Simulation summary

MS-B86bl gives the (110) surface of Hf5In in P4/mmm (8.8 Å film) a calculated bandgap energy of 0.0 eV.